{"compound": "Sc4Pt2AgZn", "space_group": "R-3m", "system": "neutral Sc-on-Pt antisite defect, calculated in a cell of 32 atoms", "method": "r2SCAN", "density of states within about 0.4 eV of the Fermi level [states/eV per atom]": 0.710}
{"compound": "VO2 (010)", "space_group": "P-1", "system": "10.0 Å slab", "method": "PBEsol", "work function [eV]": 4.77, "experiment": "VO2 (P21/c): work function = 4.81 eV"}
{"compound": "CaGa4O7", "space_group": "C2/c", "system": "S substituting for O (site 1 of 4), site fraction 1/14", "method": "GW (G0W0@r2SCAN)", "computed widest gap near the Fermi level [eV]": 3.942, "computed gap between filled and empty levels [eV]": 3.942}
{"compound": "Sn5SiGe6", "space_group": "P1", "system": "Pb substituting for Sn (next to 3 Ge and 1 Sn), site fraction 1/10", "method": "r2SCAN", "substitution energy [eV]": 0.47}
{"compound": "LaThPt4Si4", "space_group": "C2/m", "system": "Ga substituting for Si (site 2 of 2), site fraction 1/12", "method": "PBEsol", "substitution energy [eV]": 0.39}
{"compound": "Ti3PtSi4", "space_group": "Pm", "system": "Mo substituting for Ti (site 3 of 3), 1 in 12", "method": "r2SCAN", "density of states within about 0.4 eV of the Fermi level [states/eV per atom]": 0.550}
{"compound": "NaBeP (11-20)", "space_group": "P-6m2", "system": "20.1 Å slab", "method": "HSE06", "mean distance to the nearest neighbour [Å]": 2.365, "distance between the film's outermost nuclei [Å]": 18.85, "shortest distance between two atoms [Å]": 1.943}
{"compound": "Al3GaN4", "space_group": "I-42m", "method": "MACE-MPA-0 (machine-learned potential)", "shear modulus (Hill average) [GPa]": 113.0, "Young's modulus (Hill average) [GPa]": 283.0, "elastic constant C11 [GPa]": 278.9, "elastic constant C12 [GPa]": 147.3, "elastic constant C13 [GPa]": 146.8, "elastic constant C33 [GPa]": 276.0}